HfZr2N3 in I4/mmm, Pb substituting for Hf, 1 in 5 by PET-OMat-S (machine-learned potential) => ΔE_sub 6.3 eV
monoclinic TiZr₂Hf₃N₆ in C2/m, no. 12, (100) surface, thickness t = 14.2 Å by MACE-MPA-0 (machine-learned potential) => surface formation energy 2.4 J m⁻²
Bi3SbSeSTe4, neutral Sb-on-Bi antisite (next to 1 Se and 5 Te) in a sheet, 20-atom cell, from the pure elements by PBE => defect formation enthalpy ΔH_f 0.2 eV
orthorhombic SnHf₃O₈ in Immm, no. 71, Al replacing Hf (Al_Hf) (site 1 of 2), 1-in-6 replacement by vdW-DF-cx (remark: doubtful: the moment doesn't fit the electron count, so bands are partly filled on this k-mesh) => total spin magnetic moment of the cell 0.656 Bohr magnetons, largest local magnetic moment (spin contribution) 0.126 Bohr magnetons
monoclinic GeSi₅P₂N₆ in Pm, no. 6 by PBE => average volume per atom 14 Å³ per atom
orthorhombic Ga₃NAs₂ in Imm2, no. 44, (100) surface, thickness t = 7.5 Å by PBEsol => calculated E_g (direct) 1.290 eV
cubic GaLu₂Mg in Fm3̄m, no. 225, (110) surface, thickness t = 5.0 Å by PBEsol => DOS within ~0.2 eV of E_F 0.948 states/eV per atom
tetragonal AlInSc₃N₅ in I4mm, no. 107, (110) surface, thickness t = 6.7 Å by LDA => calculated E_g (direct) 0.957 eV